Computed values

* interstitial O in amorphous In-Ga-Zn oxide (In:Ga:Zn = 1:2:1), at a site where it rests at charge 0 as a peroxide ion, with O bonded to Zn at 2.04 Å, Zn at 2.04 Å, Zn at 2.05 Å, and O bonded to Ga at 2.01 Å, In at 2.20 Å: HISS (remark: a learned potential made the glass; not checked against measurements, and a related check on crystals missed; one site in one model; includes a lasting rearrangement of the glass) transition level below conduction band (0/-2) 1.63 eV, transition level above valence band (0/-2) 2.00 eV
* L12 Al₃Lu: RPBE + Boltzmann transport (remark: the same calculation in r2SCAN missed its lab check) phonon-limited resistivity at 295 K 9.11 μΩ cm, phonon-limited resistivity at 373 K 11.8 μΩ cm, phonon-limited resistivity at 673 K 21.5 μΩ cm
* the gas-phase reaction MoCl5(NCO) → MoCl5 + NCO: PBE0-D3(BJ) (remark: not checked against measurements) bond dissociation enthalpy at 298 K 164.6 kJ/mol, reaction entropy at 298 K and 1 bar 173 J/(mol K)
* Si monovacancy on I4/mmm Pt₂Si(001) with Si termination, non-reconstructed surface, lowest-γ termination: DFT (r2SCAN) (remark: not checked against measurements; this ideal face wouldn't be stable in equilibrium) Vineyard attempt frequency 35 THz, magnitude of the saddle's imaginary frequency 2.4 THz
* a 6-layer stack of MoSe2 in AbA BcB CaC AbA BcB CaC stacking, sites lettered from the bottom, anions in capitals: DFT (LDA) (remark: not checked against measurements) valence band maximum relative to the vacuum above -5.271 eV, conduction band minimum relative to the vacuum above -4.589 eV
* α-PbO2-type TiO2 with 1 Te for Ti in 16 formula units, stress-free, space group C2: r²SCAN+rVV10 (remark: not checked against measurements; the α-PbO2-type cell's phonons weren't tested) shortest lattice constant 4.579 Å, middle lattice constant 4.923 Å, longest lattice constant 5.512 Å, volume per formula unit 31.06 Å³, largest displacement from an ideal site 0.25 Å
* clean ruthenium (0001) surface, reaction OctSH → C8H17S* + H* (by C-H scission; OctSH = 1-octanethiol), slab cell with a surface area of 1.57 nm²: rev-vdW-DF2//r²SCAN+rVV10 (remark: not checked against measurements) reaction energy (from the separated reactants to the adsorbed products, with the surface annealed) -2.37 eV
* an O vacancy near the interface of SiO2 on the polar faces of GaN, 0.7 Å into the amorphous SiO2 from interface 1, the Ga face, (0001), of GaN against SiO2: TASK (remark: one site in one model; the same calculation in HSE06 missed its lab check) transition level above valence band of GaN (+2/0) 1.30 eV, transition level above valence band of GaN (0/-1) 2.76 eV
* an O vacancy with added 2 H near the interface of amorphous SiO2 on amorphous InGaZnO4, 1.6 Å into the amorphous SiO2 from interface 1: hybrid DFT (HSE06) (remark: one site in one model; includes a wider rearrangement of the stack; its depth differs with its charge; not checked against measurements) binding energy (positive if bound) relative to 2 free H atoms (charge +2 before and after) 5.75 eV, binding energy (positive if bound) relative to 2 free H atoms (Fermi level at the CBM of amorphous InGaZnO4) 5.75 eV
* an O vacancy near the interface of SiO2 on relaxed Si0.25Ge0.75(001), 0.1 Å into the Si0.25Ge0.75 from interface 1, total charge 0, reaction: Si-Si + H2 → Si-H + H-Si: HISS (remark: one path at one site in one model; the reactants have a lower arrangement; not checked against measurements) forward barrier 1.71 eV, reaction energy (final less initial state) -0.27 eV
* non-crystalline In–Ga–Zn oxide with [In]:[Ga]:[Zn] = 4:1:1, O atom (bonded to 3 In; 3.45 Å from the defect) at an O vacancy holding one H (charge +1; as H on metal; the missing O was bonded to 3 In and 1 Ga; nearest metals In at 2.2 Å, In at 2.3 Å, Zn at 2.8 Å, In at 2.8 Å and Ga at 3.3 Å): DFT (r2SCAN) (remark: not checked against measurements; a learned potential made the glass; without the cell's charged background, about 0.2 eV higher per unit of positive charge; with the core hole its sign may differ) initial-state O 1s binding-energy shift (relative to its element's mean in the defect-free film) -0.08 eV, initial-state O 1s binding-energy shift (relative to the same atom without the defect) 0.04 eV
* bcc Mo(110) / P63/mmc Al3Ir(11-20) junction, stack given from the bottom up, 9/1 in-plane cell matching, maximum strain 2.8%, parallel close-packed rows: PBEsol + spin-orbit coupling + Landauer transport (remark: the same calculation in r2SCAN missed its lab check on sharp joins of pure metals; an idealized interface) specific resistance 4.99 fΩ m², mean electron reflection probability (incident from the lower Mo) 88.6 %, mean electron reflection probability (incident from the upper Al3Ir) 53.5 %, Landauer conductance per area 0.1422 ×10¹⁵ S/m²
* the gas-phase dissociative ionization e⁻ + VOBr3 → VBr3⁺ + O + 2 e⁻: PBE0-D3(BJ)//ωB97X-D3(BJ) (remark: not checked against measurements) thermochemical threshold energy at 0 K 14.19 eV
* gas-phase dissociation CoCp(CO)(NH3)⁺ → CoCp(NH3)⁺ + CO: ωB97M-V//ωB97X-D3(BJ) (remark: not checked against measurements) dissociation energy at 0 K 0.97 eV
* SiBr2Cl2 adsorbed on Si-terminated C49-TiSi2(021) (axes a < c < b): rev-vdW-DF2 Cl-Si bond length within the adsorbate 2.04 Å, Si-Br bond length within the adsorbate 2.21 Å
* β-Ga₂O₃ (C2/m), C interstitial migration, path: the lowest for long-range travel along one line, charge +4: DFT (r2SCAN) (remark: a rival form or path lies close; not checked against measurements) migration volume (positive if pressure raises the barrier) -0.4 Å³, slope of the migration barrier with tensile biaxial strain in the (001) plane 2 meV/%, slope of the migration barrier with tensile strain under uniaxial stress along [100] 6 meV/%
* (Al, Ta) co-doped rutile TiO₂ with 1 Al and 1 Ta on Ti sites in 8 formula units, lowest-energy configuration found, (001) film under 0% biaxial strain, space group Cm, ideal rutile axes with a ≤ b, single domain at 0 K and constant strain: r²SCAN+rVV10 with PBEsol's Born charges and ε∞ (remark: this method missed its lab check; the cell is polar, so this may be a frozen ferroelectric's response; undoped rutile TiO2 comes out much too soft) permittivity between fields of ±1 MV/cm (normal to the film) 91.6, polarization induced by 1 MV/cm (normal to the film, in the stiffer sense) 7.97 μC/cm², energy density stored at 1 MV/cm (normal to the film, in the stiffer sense) 3.97 J/cm³
* gas-phase dissociation SbCl2(NHMe) → SbCl(NHMe) + Cl: ωB97M-V//ωB97X-D3(BJ) (remark: not checked against measurements) bond dissociation energy at 0 K 3.50 eV
* coincidence interface of Ru(0001) with N-terminated wurtzite AlN(000-1), 4:3 coincidence cell, rotation angle 30°, AlN strained by 0.5% and 0.5%: RPBE (remark: not checked against measurements; an idealized interface; its electronic or magnetic state is unsure) work of cleaving inside the Ru, leaving its interfacial layer attached 4.60 J/m²
* gaseous CBr⁻, triplet, anion of: bromomethylidyne radical: ωB97X-D3(BJ) zero-point energy 0.026 eV, harmonic wavenumber 426 cm-1
* amidine formation on Ir(111) via Me-amd(ad) + HCOOH(ad) → HMe-amd(ad) + HCOO(ad), HMe-amd: N,N'-dimethylacetamidine, Me-amd: N,N'-dimethylacetamidinate: RPBE//rev-vdW-DF2 activation barrier from the separately adsorbed reactants 0.60 eV
* hydroxylated monoclinic HfO₂(001) surface (7.6 bridging OH/nm²), C atom (in C2H3O2; bonded to 2 O and C) of reacted acetic acid (split into C2H3O2 (on Hf) and H (on O)), surface coverage 0.95 nm⁻²: HSE06 ΔSCF on r²SCAN+rVV10 geometries (remark: its lab check passed, but had no case like this; other products may be lower; less sure, as electrons probably drifted into a level that the hole pulls down) core-level C 1s binding energy (from the vacuum level of the adsorbate-free surface, calibrated to one measured line) 293.88 eV
* adsorbate-free Mo(110), Hf atom (bonded to 2 H and 8 C, and to 3 Mo of the surface) of intact adsorbed HfCp2Me2, surface coverage 0.89 nm⁻²: PBEsol ΔSCF on r²SCAN+rVV10 geometries (remark: not checked against measurements; partly dissociated, with a bond stretched by over 18%; at best metastable, as a reacted form is lower; less sure for a transition metal in a compound) core-level Hf 4f7/2 binding-energy shift (relative to Hf bonded to 12 C in gaseous HfCp2Me2, after adding the adsorbate-free surface's work function) -0.95 eV
* clean tungsten (110) surface, reaction [CH2O]* + Mo(cht)(CO)3 → [CH2O]Mo(cht)(CO)2* + CO (Mo(cht)(CO)3 = tricarbonyl(cycloheptatriene)molybdenum) at a full inhibitor layer of trimethoxy(propyl)silane (bound by Si(nPr)(OMe)3 → SiC5H13O2* + CH2O* + ½ H2; 2.0 per nm²), cell footprint 1.48 nm², gas pressure set to 10 Pa: transition-state theory on r²SCAN+rVV10 (remark: not checked against measurements; from a constrained structure, not a true saddle; the constraint may raise the top; the separated products may be too high; with estimated vibrations) log10 of the net rate per site in s⁻¹, ignoring competing reactions (150 °C) -20.8, log10 of the net rate per site in s⁻¹, ignoring competing reactions (250 °C) -17.7, log10 of the net rate per site in s⁻¹, ignoring competing reactions (350 °C) -15.6